Relaxed structures from a DFT study of one added water molecule (whole or as two hydroxyls) in amorphous In-Ga oxide (In:Ga = 1:5)

They can include metastable forms and reference structures, such as a clean host or a free molecule. Learned potentials proposed many of the starting structures, and made any amorphous part.

A periodic cell (Ga60H2In12O109), relaxed in r2SCAN:
183
Lattice="13.1346 0 0 0 13.1346 0 0 0 13.1346" pbc="T T T"
O 4.034 9.644 0.111
O 9.021 2.015 0.157
O 6.75 9.775 0.157
In 10.166 11.467 0.322
Ga 0.572 6.567 0.396
O 1.12 12.665 0.49
O 9.533 9.392 0.738
O 11.002 0.286 0.821
O 7.683 4.809 0.813
Ga 10.539 7.795 0.762
Ga 2.355 9.437 0.8
O 4.638 6.998 1.007
O 12.122 10.798 0.969
H 11.885 0.127 1.18
Ga 0.105 3.367 1.158
O 1.853 7.691 1.23
O 6.628 0.854 1.266
Ga 3.237 2.067 1.312
In 6.437 3.129 1.326
O 8.412 11.716 1.514
Ga 10.191 1.869 1.622
O 0.222 5.186 1.572
In 5.53 9.006 1.657
Ga 5.211 12.678 1.777
O 1.569 2.495 1.993
O 11.779 2.718 2.019
O 4.447 3.279 1.979
O 10.031 6.423 1.951
Ga 2.001 12.473 2.045
O 3.589 0.373 2.117
Ga 8.784 5.147 2.239
O 11.765 8.232 2.335
O 2.197 10.605 2.254
Ga 3.274 7.055 2.388
O 7.479 8.478 2.446
Ga 8.604 10.03 2.372
Ga 7.862 0.028 2.496
O 5.541 11.046 2.537
O 9.443 3.506 2.736
Ga 11.962 10.024 2.711
O 2.722 5.423 3.024
O 9.395 0.836 3.059
H 7.994 2.985 3.343
O 4.49 8.185 3.259
O 10.3 10.572 3.258
O 7.005 3.119 3.396
O 1.21 0.072 3.529
Ga 10.864 7.138 3.518
Ga 3.89 4.099 3.597
In 0.69 5.335 3.639
O 7.864 5.794 3.719
O 6.49 0.004 3.769
Ga 1.319 1.99 3.799
O 1.981 8.023 3.898
Ga 1.815 9.843 3.914
In 11.099 3.666 4.023
O 11.782 5.69 4.1
Ga 7.852 7.647 4.061
O 0.018 10.172 4.127
O 7.925 10.487 4.116
O 0.119 3.356 4.289
Ga 6.301 11.298 4.326
O 2.961 2.731 4.413
O 9.593 8.097 4.411
Ga 6.804 4.589 4.622
O 5.069 4.958 4.628
Ga 9.765 0.631 4.918
Ga 4.942 8.414 5.013
Ga 9.632 10.369 5.045
O 11.193 1.777 5.076
O 4.979 10.251 5.179
O 2.39 10.939 5.293
Ga 1.518 12.64 5.325
O 6.605 7.748 5.404
O 8.304 1.629 5.532
O 1.135 5.886 5.574
O 1.152 1.376 5.685
Ga 2.02 7.472 5.666
O 3.36 0.069 5.839
In 6.342 1.015 5.846
O 9.846 4.318 5.755
O 9.52 12.164 5.766
O 11.195 9.642 5.957
Ga 3.152 1.956 6.126
Ga 12.707 2.276 6.119
O 3.775 7.614 6.142
Ga 12.97 10.084 6.195
Ga 4.063 11.491 6.229
O 13.1 11.984 6.198
O 6.297 12.104 6.189
O 7.22 4.121 6.382
O 4.935 2.392 6.462
Ga 8.773 3.076 6.552
O 1.099 8.699 6.662
O 8.643 9.663 6.673
Ga 12.973 5.64 6.889
O 11.538 6.788 6.914
O 9.036 7.046 6.936
O 12.312 3.885 6.952
Ga 10.323 8.404 6.983
Ga 10.117 5.587 7.078
In 8.046 11.575 7.337
In 7.289 8.024 7.448
In 5.474 4.228 7.533
O 3.72 5.273 7.46
O 2.26 2.851 7.578
O 12.398 1.376 7.747
Ga 4.263 7.092 7.908
Ga 12.798 12.715 7.869
O 9.487 2.269 8.028
O 5.392 8.693 8.047
O 6.78 1.087 8.09
O 4.111 11.29 8.065
O 13.1 10.15 8.192
Ga 2.265 4.593 8.298
O 0.877 5.736 8.319
O 5.944 6.212 8.396
O 1.383 12.92 8.468
Ga 1.375 8.884 8.617
O 10.161 4.79 8.743
O 10.439 9.187 8.734
O 3.662 0.753 8.813
Ga 1.984 1.526 8.839
In 11.441 2.941 8.771
O 2.793 7.58 8.877
Ga 8.388 1.188 9.012
Ga 5.345 10.237 9.009
O 7.113 10.685 9.049
O 8.875 12.548 9.039
O 11.543 12.145 9.09
Ga 5.305 1.42 9.158
Ga 2.789 11.991 9.272
O 5.437 3.26 9.422
O 7.992 7.49 9.412
Ga 11.762 10.329 9.394
O 2.264 10.203 9.681
Ga 9.48 8.28 10.018
O 0.613 7.898 10.095
O 12.326 4.245 10.212
O 2.354 4.723 10.158
Ga 6.566 6.529 10.171
O 1.126 2.201 10.26
Ga 10.874 5.33 10.354
Ga 2.008 6.614 10.415
O 10.879 7.149 10.541
Ga 8.335 11.356 10.46
O 10.935 1.724 10.575
O 8.18 1.878 10.706
Ga 11.185 13.035 10.692
O 5.464 0.718 10.846
O 4.731 10.365 10.77
O 7.417 5 10.893
O 2.605 12.632 11.035
Ga 0.831 4.009 11.067
Ga 5.804 3.982 11.091
O 4.905 5.59 11.145
O 8.788 9.592 11.116
Ga 12.362 8.132 11.229
O 11.98 9.934 11.174
Ga 3.029 9.588 11.269
O 3.146 7.735 11.516
O 9.842 12.108 11.515
Ga 9.656 2.555 11.636
O 12.753 12.661 11.573
O 6.347 7.687 11.669
O 7.166 11.972 11.73
Ga 4.013 0.299 11.846
O 9.948 4.415 11.764
O 0.986 5.81 11.928
In 1.118 0.973 11.986
In 7.087 0.887 12.224
Ga 4.673 7.014 12.317
Ga 5.707 10.897 12.273
Ga 8.447 5.394 12.356
Ga 7.882 8.624 12.444
O 1.46 9.967 12.427
O 6.041 2.822 12.48
O 0.406 2.936 12.578
O 9.016 7.137 12.638
O 3.103 1.675 12.683
Ga 0.139 11.254 12.674
O 12.169 7.515 12.961
O 4.848 12.33 13.099

A periodic cell (Ga60H2In12O109), relaxed in HSE06:
183
Lattice="13.1346 0 0 0 13.1346 0 0 0 13.1346" pbc="T T T"
O 4.028 9.644 0.12
O 6.741 9.759 0.139
O 9.042 2.008 0.155
In 10.167 11.46 0.326
Ga 0.572 6.563 0.393
O 1.128 12.689 0.505
O 9.549 9.401 0.747
O 10.997 0.265 0.849
O 7.69 4.799 0.811
Ga 10.537 7.801 0.759
Ga 2.353 9.435 0.804
O 4.634 7.012 1.003
O 12.125 10.808 0.982
H 11.881 0.108 1.194
Ga 0.105 3.361 1.155
O 1.852 7.691 1.23
O 6.626 0.85 1.263
Ga 3.231 2.062 1.316
In 6.423 3.137 1.324
O 8.423 11.715 1.524
Ga 10.196 1.86 1.624
O 0.234 5.178 1.565
In 5.534 9.015 1.657
Ga 5.213 12.672 1.769
O 10.018 6.43 1.941
O 1.57 2.495 1.997
O 11.774 2.721 2.006
O 4.44 3.275 1.976
O 3.595 0.369 2.111
Ga 2.006 12.479 2.057
Ga 8.779 5.15 2.24
O 2.187 10.613 2.25
O 11.756 8.233 2.334
Ga 3.28 7.063 2.39
Ga 8.612 10.033 2.381
Ga 7.858 0.026 2.495
O 7.476 8.497 2.455
O 5.553 11.052 2.536
O 9.452 3.519 2.739
Ga 11.955 10.02 2.716
O 2.718 5.435 3.027
O 9.382 0.844 3.061
H 8.014 3.016 3.308
O 4.513 8.18 3.256
O 10.299 10.562 3.271
O 7.026 3.136 3.368
O 1.22 0.081 3.537
Ga 10.857 7.131 3.505
Ga 3.878 4.102 3.588
In 0.684 5.322 3.626
O 7.85 5.799 3.711
O 6.498 0.003 3.775
Ga 1.316 1.997 3.805
O 2.012 8.054 3.896
Ga 1.806 9.861 3.912
In 11.095 3.667 4.019
O 11.777 5.679 4.068
Ga 7.849 7.65 4.058
O 0.012 10.172 4.128
O 7.931 10.497 4.122
O 0.111 3.36 4.271
Ga 6.309 11.305 4.331
O 2.956 2.735 4.417
O 9.593 8.075 4.413
Ga 6.8 4.584 4.612
O 5.07 4.944 4.606
Ga 9.754 0.639 4.915
Ga 4.943 8.427 5.011
O 11.182 1.784 5.067
Ga 9.632 10.387 5.056
O 4.977 10.268 5.18
O 2.387 10.957 5.281
Ga 1.51 12.653 5.332
O 6.609 7.774 5.405
O 8.3 1.631 5.547
O 1.11 5.92 5.54
O 1.135 1.386 5.683
Ga 2.023 7.486 5.654
O 9.842 4.316 5.762
O 9.52 12.176 5.77
O 3.341 0.073 5.86
In 6.354 1.006 5.868
O 11.193 9.646 5.96
Ga 3.163 1.961 6.125
Ga 12.687 2.266 6.118
O 3.778 7.616 6.137
Ga 12.969 10.082 6.205
Ga 4.038 11.489 6.227
O 13.114 11.98 6.222
O 6.319 12.108 6.194
O 7.208 4.119 6.374
O 4.947 2.382 6.457
Ga 8.765 3.082 6.557
O 1.118 8.714 6.656
O 8.644 9.67 6.679
O 12.312 3.876 6.944
Ga 12.968 5.633 6.863
O 11.533 6.778 6.893
O 9.037 7.051 6.95
Ga 10.324 8.402 6.974
Ga 10.114 5.59 7.073
In 8.048 11.57 7.343
In 7.292 8.029 7.442
In 5.478 4.22 7.541
O 3.733 5.263 7.456
O 2.284 2.841 7.588
O 12.368 1.372 7.743
Ga 4.264 7.089 7.901
Ga 12.802 12.726 7.883
O 9.471 2.284 8.039
O 6.783 1.086 8.107
O 5.403 8.686 8.053
O 4.098 11.28 8.06
O 13.098 10.122 8.195
Ga 2.269 4.596 8.286
O 0.881 5.726 8.278
O 5.934 6.205 8.403
O 1.385 12.933 8.482
Ga 1.378 8.872 8.622
O 10.175 4.79 8.733
O 10.442 9.171 8.726
O 3.678 0.743 8.832
In 11.431 2.941 8.763
Ga 2.014 1.526 8.854
O 2.795 7.57 8.874
Ga 8.395 1.181 9.017
Ga 5.341 10.236 9.004
O 7.1 10.707 9.05
O 8.879 12.54 9.036
O 11.567 12.134 9.108
Ga 5.315 1.417 9.176
Ga 2.782 11.983 9.275
O 5.445 3.258 9.425
O 7.984 7.497 9.405
Ga 11.761 10.314 9.389
O 2.269 10.194 9.685
Ga 9.48 8.274 10.007
O 2.336 4.734 10.143
O 0.613 7.882 10.096
O 12.321 4.228 10.211
Ga 6.565 6.528 10.162
O 1.154 2.201 10.27
Ga 10.872 5.318 10.35
Ga 2.014 6.616 10.422
O 10.868 7.134 10.541
Ga 8.334 11.357 10.462
O 10.928 1.709 10.569
O 8.187 1.857 10.714
Ga 11.192 13.022 10.705
O 4.731 10.365 10.77
O 5.461 0.733 10.869
O 7.407 5.01 10.899
O 2.606 12.636 11.034
Ga 0.83 4.009 11.064
Ga 5.803 3.985 11.095
O 8.773 9.583 11.1
O 4.896 5.577 11.166
Ga 12.354 8.117 11.221
O 11.963 9.904 11.156
Ga 3.031 9.593 11.278
O 3.148 7.741 11.515
O 9.853 12.088 11.521
Ga 9.661 2.544 11.635
O 6.331 7.681 11.65
O 12.756 12.667 11.601
O 9.933 4.407 11.747
O 7.168 11.982 11.728
Ga 4.01 0.292 11.853
O 0.994 5.804 11.932
In 1.123 0.978 11.986
In 7.084 0.892 12.227
Ga 4.667 7.01 12.317
Ga 5.715 10.901 12.264
Ga 8.445 5.392 12.356
Ga 7.859 8.611 12.414
O 1.465 9.99 12.439
O 6.059 2.83 12.484
O 0.416 2.934 12.578
O 8.998 7.139 12.637
O 3.103 1.664 12.692
Ga 0.16 11.281 12.714
O 12.165 7.503 12.957
O 4.849 12.322 13.096

A periodic cell (Ga60In12O108), relaxed in r2SCAN:
180
Lattice="13.1346 0 0 0 13.1346 0 0 0 13.1346" pbc="T T T"
O 3.987 9.666 0.035
O 6.772 9.73 0.138
O 9.251 1.87 0.221
Ga 0.596 6.533 0.357
O 1.349 12.711 0.474
Ga 10.569 7.648 0.766
O 9.546 9.2 0.752
Ga 2.328 9.434 0.769
O 7.826 4.626 0.908
O 4.635 7.066 1.009
O 12.081 10.869 0.951
O 6.788 0.808 1.132
Ga 0.143 3.309 1.129
Ga 3.299 2.084 1.248
O 1.847 7.685 1.2
O 8.656 11.607 1.324
O 11.973 2.127 1.442
In 6.479 3.024 1.451
O 0.138 5.161 1.501
In 5.552 9 1.654
Ga 10.238 2.11 1.771
Ga 5.336 12.689 1.766
O 1.649 2.48 1.93
O 4.449 3.346 1.894
O 10.063 6.406 2.036
O 3.727 0.417 2.113
Ga 2.151 12.502 2.066
O 2.193 10.611 2.218
Ga 8.082 13.067 2.241
Ga 8.873 5.076 2.338
O 11.798 8.249 2.329
Ga 3.276 7.107 2.406
Ga 8.691 10.012 2.37
O 7.507 8.493 2.502
O 5.479 11.003 2.509
Ga 11.972 10.055 2.702
O 9.846 3.608 2.831
O 2.704 5.45 2.922
O 9.527 0.789 2.958
O 4.497 8.236 3.276
O 10.321 10.504 3.319
O 6.584 13.093 3.437
O 1.291 0.093 3.498
Ga 3.898 4.151 3.521
In 0.697 5.388 3.543
O 6.737 2.943 3.563
Ga 10.895 7.215 3.559
Ga 1.306 2.033 3.726
O 7.864 5.717 3.74
O 0.045 3.412 3.897
O 1.988 8.049 3.871
Ga 1.857 9.879 3.901
O 7.967 10.658 4.015
Ga 7.86 7.579 4.082
O 0.045 10.194 4.118
O 11.863 5.841 4.236
Ga 6.296 11.315 4.237
O 2.946 2.801 4.371
In 11.156 3.852 4.462
O 5.035 5.11 4.516
O 9.585 8.056 4.495
Ga 6.721 4.515 4.58
Ga 9.764 0.679 4.843
Ga 4.979 8.439 5.028
In 6.319 1.339 5.114
O 11.203 1.782 5.07
Ga 9.578 10.475 5.098
O 2.503 11.003 5.209
O 5.121 10.263 5.275
Ga 1.564 12.673 5.288
O 6.64 7.773 5.439
O 8.332 1.641 5.526
O 1.176 5.892 5.517
O 1.102 1.439 5.584
Ga 2.036 7.495 5.643
O 3.308 0.155 5.84
O 9.504 12.266 5.752
O 9.712 4.421 5.894
O 6.141 12.432 5.916
O 11.18 9.713 5.976
Ga 3.202 2.031 6.068
O 3.781 7.659 6.141
Ga 12.977 10.12 6.147
Ga 12.666 2.097 6.18
Ga 4.21 11.659 6.18
O 0.021 12.014 6.192
O 4.998 2.402 6.363
O 7.15 4.125 6.38
Ga 8.673 3.076 6.6
O 1.088 8.732 6.624
O 8.512 9.924 6.635
O 12.243 3.841 6.682
Ga 12.941 5.621 6.742
O 11.51 6.77 6.942
O 9.024 7.19 7.034
Ga 10.427 8.392 6.954
Ga 10.008 5.672 7.211
In 7.849 11.904 7.242
O 3.704 5.266 7.371
In 7.333 8.317 7.448
O 2.3 2.844 7.535
In 5.447 4.203 7.573
O 12.406 1.342 7.826
Ga 4.268 7.072 7.892
Ga 12.876 12.661 7.906
O 9.503 2.296 8.034
O 4.174 11.337 8.014
O 6.901 0.918 8.14
O 5.382 8.663 8.1
Ga 2.239 4.617 8.213
O 0.729 5.575 8.249
O 13.1 10.184 8.193
O 1.454 12.93 8.446
O 5.861 6.147 8.485
Ga 1.386 8.919 8.591
O 10.412 9.185 8.698
O 3.732 0.749 8.807
Ga 2.074 1.534 8.817
In 11.445 2.97 8.761
O 10.161 4.798 8.808
O 2.714 7.522 8.775
O 7.098 10.723 8.936
Ga 5.328 10.245 8.991
O 8.962 12.525 8.986
Ga 8.479 1.176 9.061
Ga 5.408 1.346 9.113
O 11.627 12.139 9.136
Ga 2.859 12.001 9.244
O 5.52 3.192 9.43
O 7.938 7.579 9.426
Ga 11.727 10.311 9.377
O 2.345 10.193 9.648
Ga 9.484 8.275 10.007
O 2.368 4.779 10.068
O 0.591 7.942 10.063
O 1.17 2.21 10.203
O 12.335 4.226 10.226
Ga 6.575 6.508 10.163
Ga 8.33 11.353 10.336
Ga 10.89 5.311 10.425
Ga 2.016 6.655 10.383
O 10.864 7.133 10.543
O 11.023 1.736 10.564
Ga 11.27 13.06 10.694
O 5.511 0.692 10.83
O 8.309 1.865 10.757
O 4.77 10.393 10.754
O 7.419 4.989 10.916
Ga 0.896 4.037 11.003
O 2.644 12.614 11.013
Ga 5.815 3.931 11.129
O 4.874 5.498 11.246
Ga 12.353 8.127 11.22
O 8.826 9.602 11.166
O 11.761 9.878 11.173
Ga 3.068 9.628 11.295
O 3.181 7.752 11.444
O 9.865 12.171 11.451
Ga 9.792 2.5 11.72
O 6.316 7.65 11.656
O 7.223 11.934 11.665
O 12.761 12.735 11.712
Ga 4.066 0.252 11.831
O 9.985 4.374 11.823
O 1.002 5.858 11.859
In 1.194 1.044 11.978
In 7.13 0.869 12.163
Ga 5.773 10.889 12.244
Ga 4.645 6.974 12.318
Ga 8.437 5.281 12.406
Ga 7.847 8.517 12.418
O 1.39 9.982 12.415
O 6.162 2.815 12.532
O 0.647 3.031 12.543
O 3.207 1.671 12.625
O 8.983 7.033 12.658
Ga 0.258 11.404 12.84
O 12.172 7.472 12.941
In 10.207 10.944 13.008
O 4.929 12.312 13.092

A periodic cell (Ga60H2In12O109), relaxed in r2SCAN:
183
Lattice="13.1346 0 0 0 13.1346 0 0 0 13.1346" pbc="T T T"
O 9.274 1.863 0.167
O 6.62 9.593 0.164
Ga 0.528 6.426 0.418
O 1.035 12.598 0.447
Ga 2.087 9.38 0.577
Ga 10.456 7.574 0.677
O 9.344 9.089 0.715
O 11.599 10.999 0.685
O 7.738 4.595 0.942
Ga 0.032 3.232 1.142
O 8.629 11.588 1.06
Ga 3.181 2.125 1.178
O 4.548 7.314 1.16
O 1.762 7.643 1.204
O 6.813 0.708 1.344
In 6.426 2.962 1.537
O 0.051 5.063 1.578
O 3.478 0.365 1.787
O 11.915 2.091 1.785
Ga 10.125 2.161 1.759
In 5.451 9.085 1.837
Ga 5.183 12.81 1.831
O 1.558 2.502 1.953
O 4.393 3.23 1.972
O 9.948 6.423 2.032
Ga 2.003 12.374 1.962
O 2.207 10.499 2.115
O 11.682 8.278 2.176
Ga 8.54 10.13 2.269
Ga 11.667 10.107 2.31
Ga 8.151 12.881 2.262
Ga 8.745 5.118 2.375
O 5.306 11.064 2.449
Ga 3.156 7.206 2.521
O 9.788 3.681 2.802
O 7.379 8.786 2.808
H 11.992 0.444 2.917
O 9.385 0.894 2.93
O 2.667 5.478 2.929
O 10.108 10.45 3.248
O 1.391 0.03 3.505
Ga 3.846 4.15 3.527
Ga 10.893 7.237 3.467
O 4.329 8.367 3.464
O 12.927 10.636 3.46
O 6.828 3.055 3.59
In 0.702 5.331 3.616
O 7.781 11.572 3.559
O 5.561 0.188 3.673
Ga 1.316 1.97 3.737
Ga 1.411 9.821 3.668
H 12.265 12.218 3.716
O 11.729 13.049 3.692
O 7.81 5.853 3.788
O 1.717 8.012 3.896
Ga 6.03 11.568 4.146
O 0.054 3.355 4.176
O 11.868 5.884 4.173
Ga 7.909 7.688 4.226
O 2.896 2.794 4.377
In 11.105 3.937 4.407
O 4.991 5.18 4.425
O 9.68 8.097 4.514
Ga 6.667 4.62 4.613
Ga 10.016 0.614 4.702
In 6.317 1.506 5.106
Ga 10.009 10.396 5.092
Ga 4.951 8.622 5.173
O 11.058 2.016 5.292
O 5.023 10.508 5.336
O 1.778 10.641 5.292
Ga 1.499 12.552 5.297
O 8.385 1.423 5.547
O 6.64 7.946 5.525
O 1.112 1.359 5.601
O 1.227 5.854 5.57
Ga 2.045 7.496 5.672
O 9.859 12.199 5.666
O 9.691 4.488 5.872
O 11.532 9.597 5.944
O 3.223 13.116 5.937
Ga 3.11 1.968 6.061
Ga 12.738 2.287 6.119
O 6.301 12.604 6.122
O 3.782 7.682 6.208
O 13.049 12.043 6.242
O 4.874 2.399 6.318
O 7.139 4.013 6.319
O 8.602 9.989 6.287
Ga 8.75 2.997 6.438
Ga 0.186 10.15 6.426
Ga 4.56 11.976 6.486
O 12.27 3.948 6.834
Ga 13.083 5.634 6.896
Ga 10.675 8.312 6.943
O 1.076 8.498 6.867
In 8.143 11.951 6.92
O 11.595 6.699 7.038
O 9.137 7.257 6.973
Ga 10.022 5.666 7.244
O 3.846 5.157 7.405
O 2.234 2.818 7.543
In 7.532 8.474 7.458
In 5.569 3.979 7.742
O 12.513 1.489 7.811
Ga 4.359 6.963 7.912
Ga 12.821 12.819 7.867
O 9.492 2.408 8.013
O 5.515 8.581 8.054
O 6.654 1.886 8.249
O 4.316 11.37 8.195
Ga 2.384 4.556 8.3
O 0.954 5.657 8.343
O 0.125 10.161 8.363
O 5.878 5.999 8.632
O 10.396 9.24 8.603
O 1.387 12.859 8.554
In 11.43 3.055 8.743
Ga 1.497 8.773 8.738
O 7.317 10.528 8.725
O 3.659 0.733 8.822
Ga 1.976 1.502 8.812
O 8.518 12.821 8.77
O 10.126 4.883 8.882
Ga 5.5 10.161 8.945
O 11.47 12.162 8.92
Ga 8.265 1.5 9.012
O 2.913 7.473 8.953
Ga 5.205 1.529 9.329
Ga 11.721 10.356 9.299
Ga 2.851 11.97 9.334
O 8.1 7.538 9.408
O 2.5 10.105 9.727
O 4.992 3.326 9.754
Ga 9.619 8.312 10.049
Ga 6.79 6.48 10.118
Ga 8.235 11.496 10.094
O 1.122 2.174 10.23
O 12.346 4.276 10.231
O 2.417 4.669 10.166
O 0.706 7.889 10.216
O 10.984 1.769 10.494
Ga 10.941 5.413 10.468
Ga 2.058 6.518 10.483
Ga 11.19 13.095 10.509
O 11.003 7.229 10.566
O 5.089 10.155 10.725
O 5.51 0.58 10.84
O 8.251 1.839 10.811
O 7.18 4.883 11.031
Ga 0.87 3.96 11.061
Ga 3.423 9.358 11.148
O 11.602 9.9 11.079
O 9.778 12.094 11.07
O 2.647 12.566 11.088
O 8.734 9.52 11.195
Ga 5.552 3.883 11.427
Ga 12.562 8.347 11.433
O 3.295 7.547 11.534
O 12.675 12.684 11.491
O 7.275 11.874 11.608
Ga 9.759 2.518 11.659
O 6.274 7.419 11.677
O 9.931 4.383 11.782
Ga 4.049 0.255 11.897
In 1.12 0.936 11.941
O 1.039 5.719 11.963
In 7.125 0.778 12.26
Ga 5.831 10.893 12.263
O 4.559 5.007 12.388
Ga 8.349 5.175 12.419
Ga 7.763 8.409 12.438
O 3.105 1.706 12.544
O 0.414 2.887 12.549
Ga 4.664 6.771 12.541
O 0.701 9.69 12.541
O 8.924 6.924 12.6
O 6.12 2.603 12.658
In 9.858 10.786 12.65
Ga 13.056 11.356 12.73
O 12.104 7.328 12.93
O 3.644 9.869 12.914
O 5.061 12.363 13.079

A periodic cell (Ga60H2In12O109), relaxed in HSE06:
183
Lattice="13.1346 0 0 0 13.1346 0 0 0 13.1346" pbc="T T T"
O 9.288 1.867 0.167
O 6.614 9.584 0.159
Ga 0.531 6.424 0.417
O 1.034 12.61 0.453
Ga 2.076 9.386 0.574
Ga 10.454 7.569 0.684
O 9.355 9.088 0.72
O 11.589 10.992 0.692
O 7.744 4.584 0.945
Ga 0.038 3.225 1.139
O 8.644 11.576 1.061
Ga 3.177 2.111 1.189
O 4.538 7.338 1.151
O 1.759 7.647 1.201
O 6.806 0.697 1.331
In 6.415 2.968 1.537
O 0.071 5.054 1.57
O 3.482 0.355 1.799
O 11.913 2.095 1.775
Ga 10.127 2.158 1.76
In 5.477 9.071 1.848
Ga 5.182 12.792 1.826
O 1.559 2.497 1.96
O 4.386 3.227 1.969
O 9.95 6.409 2.028
Ga 1.996 12.383 1.968
O 2.193 10.511 2.109
O 11.667 8.272 2.184
Ga 8.15 12.875 2.245
Ga 8.548 10.126 2.273
Ga 11.653 10.098 2.316
Ga 8.747 5.108 2.376
O 5.308 11.048 2.445
Ga 3.154 7.219 2.522
O 9.79 3.675 2.807
O 7.394 8.776 2.805
H 11.979 0.443 2.918
O 9.372 0.892 2.923
O 2.661 5.491 2.937
O 10.101 10.422 3.272
O 1.388 0.039 3.513
Ga 3.835 4.154 3.517
Ga 10.89 7.218 3.465
O 4.363 8.346 3.464
O 12.918 10.632 3.451
O 7.775 11.566 3.536
O 6.81 3.05 3.581
In 0.7 5.31 3.609
O 5.571 0.174 3.668
Ga 1.316 1.975 3.745
Ga 1.407 9.841 3.665
H 12.255 12.216 3.699
O 11.703 13.03 3.671
O 7.798 5.841 3.778
O 1.752 8.045 3.893
O 11.869 5.859 4.148
Ga 6.032 11.558 4.135
O 0.051 3.353 4.166
Ga 7.913 7.673 4.222
O 2.894 2.799 4.381
In 11.102 3.928 4.407
O 4.986 5.168 4.415
O 9.682 8.052 4.525
Ga 6.657 4.612 4.608
Ga 9.989 0.629 4.701
In 6.317 1.494 5.088
Ga 10.012 10.422 5.112
Ga 4.959 8.62 5.176
O 11.066 2.008 5.271
O 5.026 10.511 5.33
O 1.762 10.66 5.286
Ga 1.498 12.566 5.305
O 8.374 1.463 5.531
O 1.209 5.885 5.544
O 6.655 7.963 5.522
O 1.111 1.369 5.606
Ga 2.05 7.511 5.664
O 9.818 12.217 5.665
O 9.695 4.483 5.872
O 3.227 13.122 5.94
O 11.528 9.613 5.957
Ga 3.125 1.973 6.061
Ga 12.727 2.277 6.121
O 6.31 12.597 6.122
O 3.788 7.682 6.208
O 4.893 2.397 6.302
O 7.131 4.042 6.325
O 8.618 9.989 6.311
O 13.058 12.052 6.264
Ga 8.727 3.018 6.448
Ga 0.189 10.161 6.433
Ga 4.566 11.978 6.481
O 12.271 3.941 6.824
Ga 13.079 5.629 6.871
Ga 10.675 8.315 6.941
O 1.094 8.518 6.861
In 8.129 11.935 6.94
O 11.597 6.702 7.005
O 9.144 7.259 6.996
Ga 10.034 5.669 7.23
O 3.854 5.154 7.417
In 7.537 8.465 7.457
O 2.261 2.811 7.552
In 5.568 3.983 7.744
O 12.492 1.491 7.81
Ga 4.36 6.965 7.914
Ga 12.83 12.83 7.883
O 9.476 2.425 8.015
O 5.529 8.586 8.05
O 4.324 11.373 8.189
O 6.651 1.897 8.268
Ga 2.382 4.56 8.294
O 0.95 5.646 8.313
O 0.127 10.151 8.366
O 5.875 6.004 8.637
O 10.412 9.228 8.608
O 1.401 12.872 8.552
In 11.421 3.054 8.737
Ga 1.5 8.768 8.737
O 7.318 10.546 8.737
O 3.677 0.732 8.833
Ga 2.004 1.503 8.825
O 8.519 12.828 8.766
O 10.15 4.886 8.864
O 2.907 7.464 8.946
Ga 5.505 10.163 8.944
O 11.496 12.159 8.942
Ga 8.264 1.504 9.014
Ga 5.209 1.541 9.348
Ga 11.727 10.35 9.301
Ga 2.854 11.967 9.329
O 8.098 7.552 9.413
O 2.513 10.101 9.712
O 5.003 3.337 9.759
Ga 6.793 6.487 10.117
Ga 9.625 8.313 10.052
Ga 8.231 11.517 10.099
O 1.142 2.168 10.239
O 12.338 4.259 10.231
O 2.397 4.676 10.156
O 0.712 7.893 10.224
O 10.966 1.759 10.485
Ga 10.94 5.404 10.461
Ga 2.061 6.521 10.489
Ga 11.187 13.09 10.523
O 10.993 7.215 10.578
O 5.093 10.156 10.722
O 8.252 1.825 10.815
O 5.497 0.602 10.866
O 7.181 4.897 11.037
Ga 0.866 3.958 11.059
Ga 3.426 9.359 11.139
O 11.597 9.883 11.071
O 9.783 12.072 11.07
O 2.642 12.569 11.077
O 8.74 9.508 11.208
Ga 5.559 3.897 11.432
Ga 12.564 8.347 11.439
O 3.31 7.547 11.515
O 12.664 12.697 11.519
O 7.267 11.893 11.606
Ga 9.756 2.514 11.658
O 6.277 7.417 11.676
O 9.918 4.379 11.765
Ga 4.038 0.237 11.905
In 1.119 0.937 11.941
O 1.039 5.719 11.962
In 7.112 0.793 12.258
Ga 5.839 10.89 12.259
O 4.569 5.019 12.389
Ga 8.349 5.175 12.424
Ga 7.762 8.403 12.434
O 0.424 2.883 12.548
Ga 4.666 6.78 12.54
O 3.098 1.68 12.563
O 8.915 6.921 12.62
O 0.682 9.703 12.554
O 6.135 2.621 12.664
In 9.86 10.773 12.652
Ga 13.049 11.369 12.754
O 12.107 7.332 12.937
O 3.615 9.872 12.894
O 5.047 12.342 13.079
